DFT results

Formula, Symmetry, Theory, Result
low-temperature germanium disulphide, "Fdd2, No. 43", r2SCAN+rVV10, germanium phonon band centre 209 1/cm; sulfur phonon band centre 250 1/cm
K2WBr6, "I4/m, No. 87", r2SCAN+U+rVV10, potassium phonon band centre 85 1/cm; tungsten phonon band centre 129 1/cm; bromine phonon band centre 109 1/cm
SrTcO3, Pnma, DFT (r2SCAN), strontium phonon band centre 129 1/cm; technetium phonon band centre 255 1/cm; oxygen phonon band centre 410 1/cm
BaPd(PO4)2, "C2/m, No. 12", DFT (r2SCAN), barium phonon band centre 88 1/cm; palladium phonon band centre 270 1/cm; phosphorus phonon band centre 619 1/cm; oxygen phonon band centre 508 1/cm
RbBiO2, "C2/c, No. 15", DFT (r2SCAN), rubidium phonon band centre 86 1/cm; bismuth phonon band centre 106 1/cm; oxygen phonon band centre 346 1/cm
TeSe5, C2, r2SCAN+rVV10, tellurium phonon band centre 97 1/cm; selenium phonon band centre 128 1/cm
DySCl, "P21/c, No. 14", DFT (r2SCAN), dysprosium phonon band centre 109 1/cm; sulfur phonon band centre 248 1/cm; chlorine phonon band centre 162 1/cm
In2TeSe2, "I41md, No. 109", r2SCAN+rVV10, indium phonon band centre 122 1/cm; tellurium phonon band centre 85 1/cm; selenium phonon band centre 146 1/cm
ordered Mg0.8Zn0.2Se, "R3m, No. 160", r2SCAN+rVV10, magnesium phonon band centre 256 1/cm; zinc phonon band centre 135 1/cm; selenium phonon band centre 140 1/cm
La2MnVO6, "P21/c, No. 14", r2SCAN+U, lanthanum phonon band centre 123 1/cm; manganese phonon band centre 216 1/cm; vanadium phonon band centre 305 1/cm; oxygen phonon band centre 365 1/cm
CsBa2Br5, "P21/c, No. 14", r2SCAN+rVV10, cesium phonon band centre 56 1/cm; barium phonon band centre 84 1/cm; bromine phonon band centre 87 1/cm
BaMg2(PO4)2, "R-3, No. 148", DFT (r2SCAN), barium phonon band centre 85 1/cm; magnesium phonon band centre 341 1/cm; phosphorus phonon band centre 647 1/cm; oxygen phonon band centre 517 1/cm
CaAlSiN3 (calcium aluminum silicon nitride), "P21, No. 4", DFT (r2SCAN), calcium phonon band centre 216 1/cm; aluminum phonon band centre 445 1/cm; silicon phonon band centre 527 1/cm; nitrogen phonon band centre 593 1/cm
Sr3FeN3, P63/m, DFT (r2SCAN), DOS-weighted average phonon frequency ωav 271 1/cm; Debye temperature θD from the average phonon frequency 519 K; widest gap in the phonon density of states 214 1/cm; vibrational zero-point energy 50.3 meV/atom; constant-volume specific heat capacity at 298 K 0.408 J g⁻¹ K⁻¹
Ag2SnTeS2, Cmc21, r2SCAN+rVV10, silver phonon band centre 68 1/cm; tin phonon band centre 132 1/cm; tellurium phonon band centre 104 1/cm; sulfur phonon band centre 240 1/cm
orthorhombic MnFeP, -, DFT (r2SCAN), manganese phonon band centre 186 1/cm; iron phonon band centre 262 1/cm; phosphorus phonon band centre 351 1/cm